crystal & symmetry & theory & result & measured \\
\hline
Ba$_{2}$BiMgO$_{6}$ (barium bismuth magnesium oxide) & Fm$\bar{3}$m, no. 225 & r2SCAN & mean Bader basin volume (Ba) 22.4 Å³; mean Bader basin volume (Bi) 11.8 Å³; mean Bader basin volume (Mg) 4.6 Å³; mean Bader basin volume (O) 14.0 Å³ & - \\
Cr$_{3}$GaC (chromium gallium carbide) & Pm$\bar{3}$m, no. 221 & r2SCAN & interband ε2 (0.5 eV) 4.4; interband ε2 (0.75 eV) 13; interband ε2 (1 eV) 12; interband ε2 (1.25 eV) 12; interband ε2 (1.5 eV) 23; interband ε2 (2 eV) 21 & - \\
Co & P6/mmm, no. 191 & r2SCAN & states at the Fermi level per eV per atom of its element (Co 3d) 0.65 & - \\
Pd$_{2}$Ag$_{3}$Au$_{2}$ intermetallic & C2/m, no. 12 & r2SCAN & field gradient Vzz (Pd) 0.45 ×10²¹ V/m²; field gradient's asymmetry (Pd) 0.75; quadrupole coupling size (Pd) 7.12 MHz; highest NQR line (Pd) 1.96 MHz & - \\
BaGa$_{3}$Sn intermetallic & I4mm, no. 107 & r2SCAN & mean interband ε2 from 800 to 2500 nm 32 & - \\
cubic perovskite CsCdBr$_{3}$ & - & r²SCAN+rVV10 shifted to the HSE06 gap & direct absorption at 589 nm 0.00 per μm; efficiency of an ideal solar cell 0.5 μm thick by direct absorption 9.9 % & - \\
La$_{3}$Au$_{4}$Ge$_{4}$ (lanthanum gold germanide) & C2/m, no. 12 & r2SCAN & permittivity at 633 nm (ε1) 3.7; permittivity at 633 nm (ε2) 17 & - \\
AcRbS$_4$Si & P2$_1$/m & r²SCAN+rVV10 & field gradient Vzz (Si) -1.31 ×10²¹ V/m²; field gradient's asymmetry (Si) 0.86 & - \\
La$_{5}$Al$_{4}$Br$_{4}$ (lanthanum aluminum bromide) & I4/mcm, no. 140 & r²SCAN+rVV10 & resistivity times mean free path along worst axis 52.6 ×10⁻¹⁶ Ω m² & - \\
NiCuZn2 & P4/mmm & r2SCAN & quadrupole coupling size (Cu) 17.7 MHz; highest NQR line (Cu) 8.86 MHz; field gradient Vzz (Zn) 2.11 ×10²¹ V/m²; field gradient's asymmetry (Zn) 0.12; quadrupole coupling size (Zn) 6.23 MHz; highest NQR line (Zn) 1.86 MHz & - \\
Pb$_{2}$AtBr$_{3}$ & P3m1, no. 156 & r²SCAN+rVV10 & electrons per atom (filled shells, Pb 6s) 2.0; band centre from the valence band top (filled shells, Pb 6s) -6.91 eV; electrons per atom (filled shells, Pb 6p) 1.4; electrons per atom (filled shells, At 6p) 5.2; band centre from the valence band top (filled shells, At 6p) -1.02 eV; electrons per atom (filled shells, Br 4p) 5.4 & - \\
ZrIr intermetallic & Cmcm, no. 63 & r2SCAN & states at the Fermi level 0.64 per eV per atom & - \\
RaAt2 & Fm-3m & r²SCAN+rVV10 & mean Bader basin volume (Ra) 34.7 Å³; mean Bader basin volume (At) 58.4 Å³ & - \\
Mn$_{3}$Ir intermetallic & P4/mmm, no. 123 & r2SCAN & calculated band gap with spin-orbit coupling 0.00 eV & Mn3Ir (L12 (AuCu3 type), Pm-3m): band gap 0 eV (metallic, no gap) \\
Mn$_{2}$CoAu intermetallic & P4/mmm, no. 123 & r2SCAN & interband ε2 (3 eV) 18; interband ε2 (5 eV) 5.2 & - \\
V$_{2}$O$_{3}$F$_{3}$ & P1, no. 1 & r²SCAN+U & volume 12 Å³ per atom & - \\
RbCoAsF$_{6}$ & P1, no. 1 & r²SCAN+U & energy of formation -2.4 eV per atom & - \\
Sc$_{3}$ZnIn$_{3}$ intermetallic & C2/m, no. 12 & r2SCAN & calculated band gap 0.0 eV & - \\
Ti$_{11}$Ir$_{4}$Zn$_{9}$ intermetallic & Cmmm, no. 65 & r2SCAN & states at the Fermi level 0.44 per eV per atom & - \\
Ni$_{9}$Pd$_{2}$Pt intermetallic & P4/mmm, no. 123 & r2SCAN & log moment slope with log volume 0.61; hydrostatic bulk modulus 211 GPa & - \\
PbSe$_{3}$ (lead selenide) & P2$_{1}$/m, no. 11 & r²SCAN+rVV10 shifted to the HSE06 gap & refractive index at long wavelengths 4.18; electronic permittivity 17.5; refractive index at 589 nm 4.01; birefringence at long wavelengths 0.528; birefringence at 589 nm 1.077; onset of direct absorption at 1 per μm 0.61 eV & - \\
Sc$_{8}$Si$_{3}$Te$_{4}$Se & R$\bar{3}$m, no. 166 & r2SCAN & states at Fermi level with spin-orbit coupling 0.33 per eV per atom & - \\
RbVBP$_{2}$O$_{8}$(OH) & P2$_{1}$/c, no. 14 & r²SCAN+U & site moments (V) 1.54 μB & - \\
Zr9Ni2P4 & P4/mbm & r2SCAN & states at the Fermi level per eV per atom of its element (Zr 4d) 1.14; states at the Fermi level per eV per atom of its element (Ni 3d) 0.84; states at the Fermi level per eV per atom of its element (P 3p) 0.13 & - \\